Simulation summary

According to r²SCAN, Zr on Hf's site next to interstitial N in monoclinic HfO2 [P21/c] (charge +1, C1 symmetry) has an average N–O bond length over 2 bonds to the defect N of 1.485 angstrom and a total magnetic moment (spin contribution) of 0 Bohr magnetons.
According to RPBE at r²SCAN's lattice, $\mathrm{N_{i}}$ in bixbyite In$_{2}$O$_{3}$ (C2 geometry, q = +3) has an average N–O bond length over 2 bonds to the defect N of 1.282 angstrom.